First-principles data

formula, space group, system, functional, remark, Seebeck coefficient S at T = 300 K and doping concentration 1e+18 cm⁻³ [μV/K], Seebeck coefficient S at T = 300 K and doping concentration 1e+19 cm⁻³ [μV/K], Seebeck coefficient S at T = 300 K and doping concentration 1e+20 cm⁻³ [μV/K], Seebeck coefficient S at T = 300 K and doping concentration 1e+21 cm⁻³ [μV/K]
Mo1 S1 Se1, "P-3m1, no. 164", holes, r²SCAN + spin-orbit coupling, "The undoped crystal's own electrons and holes change the coefficient by 10 μV/K or more up to 10¹⁹ per cm³ at 900 K, and the second set's often at heavier doping and lower temperature too. Those values hang on the gap, and on giving electrons and holes the same relaxation time. r2SCAN usually makes a gap too narrow. HSE06 gives these bands a gap of 1.26 eV", 496, 300, 124, 17
Al1 Au1 Te2, "Pccm, no. 49", holes, HSE06 + spin-orbit coupling, -, 409, 218, 75, 39
O6 Sc1 Y3, "Ia-3, no. 206", electrons in the conduction band, r²SCAN + spin-orbit coupling, -, -448, -254, -94, -26
Na4 O4 Ti1, "P-1, no. 2", holes, r²SCAN + spin-orbit coupling, "The holes are so heavy that they may hop rather than move in bands, which the calculation assumes", 816, 618, 419, 222
double perovskite Ba2DyNbO6, -, holes, HSE06, -, 745, 546, 350, 163
epsilon-TaN, "P-62m, no. 189", electrons in the conduction band, r²SCAN + spin-orbit coupling, "The undoped crystal's own electrons and holes change the coefficient by 10 μV/K or more up to 10²⁰ per cm³ at 300 K, up to 10²¹ at 600 K and up to 10²¹ at 900 K, and the second set's often at heavier doping and lower temperature too. Those values hang on the overlap, and on giving electrons and holes the same relaxation time. r2SCAN can close a real gap. HSE06 gives these bands no gap", -1, -1, -1, -2
Ba1 Be1 O4 Si1, "Cm, no. 8", holes, HSE06 + spin-orbit coupling, -, 677, 479, 285, 115
Cu3AsO4, P-43m, holes, r²SCAN + spin-orbit coupling, "The undoped crystal's own electrons and holes change the coefficient by 10 μV/K or more up to 10²¹ per cm³ at 300 K, up to 10²¹ at 600 K and up to 10²¹ at 900 K, and the second set's often at heavier doping and lower temperature too. Those values, of which some even have their sign reversed, hang on the overlap, and on giving electrons and holes the same relaxation time. r2SCAN can close a real gap. HSE06 gives these bands a gap of 0.36 eV", 7, 7, 8, 13
As2 Sr3, "Pnma, no. 62", holes, HSE06 + spin-orbit coupling, -, 486, 293, 136, 51
Tl2O, R-3m, electrons, HSE06 + spin-orbit coupling, -, -450, -255, -91, -27
Na2 O6 Si2 Zn1, "Fdd2, no. 43", holes, HSE06 + spin-orbit coupling, "The holes are so heavy that they may hop rather than move in bands, which the calculation assumes", 817, 619, 421, 225
Ba2 Br1 In1 O3, "P4/nmm, no. 129", holes, r²SCAN + spin-orbit coupling, -, 551, 352, 156, 29